Calculated properties

Compound; Space group; Case; Method; Remark; Result; measured
Ti₃HgN; Pm3̄m; -; r2SCAN; the magnetic order is undecided; "largest atomic magnetic moment 0.32 Bohr magnetons; net magnetization 0.23 T; unsigned degree of spin polarisation at E_F 17 %; ferromagnetic stabilization energy relative to the lowest competing magnetic order 3 meV per magnetic atom"; -
Sr3BeO4; R-3c; -; r2SCAN; -; mean atomic volume 15 A^3/atom; -
TaSb₂; C2/m; -; r2SCAN; -; "ρ 10.33 g/cm³; formation energy with respect to competing phases -55 meV/atom; cohesive energy E_c 4.53 eV atom⁻¹; DOS(E_F) 0.113 per eV per atom"; -
Cs2CaGeBr6; Fm-3m; -; the Bethe-Salpeter equation (on r2SCAN's bands); -; "lowest singlet exciton binding energy from the Bethe–Salpeter equation 0.478 eV; energy separation from S_1 to the first bright excitonic state 0.000 meV; exciton singlet–triplet splitting 859.2 meV"; -
Li₃CoF₅; P2₁; -; HSE06; -; "largest atomic magnetic moment 2.65 Bohr magnetons; net magnetization 0.00 T; ferromagnetic stabilization energy relative to the lowest competing magnetic order -1 meV per magnetic atom"; -
CaZnNI; Pmma; -; r2SCAN; -; "ρ 4.01 g/cm³; cohesive energy E_c 3.38 eV atom⁻¹"; -
BaBr₂; P4/n; temperature: 300; Boltzmann equation in PET-MAD, on a structure that the potential relaxed and DFT didn't; -; "direction-averaged lattice thermal conductivity at 300 K from the phonon BTE with a machine-learning interatomic potential 0.51 W m⁻¹ K⁻¹; κ_L along the highest-κ_L direction (BTE, MLIP, 300 K) 0.54 W m⁻¹ K⁻¹; Boltzmann-transport lattice thermal conductivity κ_l along the poorest-conducting direction at 300 K from a machine-learned force field 0.44 W m⁻¹ K⁻¹; κ_L,max/κ_L,min at 300 K (MLIP, BTE) 1.23; average isotopically pure lattice thermal conductivity at 300 K (BTE, machine-learning potential) 0.51 W m⁻¹ K⁻¹; mean relative phonon linewidth at 300 K (BTE, machine-learning potential) 4.6 %"; -
BiIBr2; C2/m; -; r2SCAN+D4; -; net magnetic moment μ 0.0 μB per atom; -
NaNbSe₂; P6₃/mmc; -; HSE06 with spin-orbit coupling; -; "offset of the lowest direct bandgap above the fundamental bandgap (HSE06 hybrid functional with spin–orbit interaction) 0.44 eV; HSE06 band gap reduction due to spin-orbit coupling 0.01 eV"; -
CuBr-IV; P4/nmm; -; r2SCAN+rVV10; -; calculated VBM–CBM gap 1.3 eV; CuBr (zincblende, F-43m): band gap = 3.1 eV (low-temperature data where available)
PrPdP; P6₃/mmc; -; r2SCAN; -; mean atomic volume 21 A^3/atom; -
Re₂P; Pnma; -; r2SCAN, from the optical spectrum; -; Drude plasma frequency 4.37 eV; -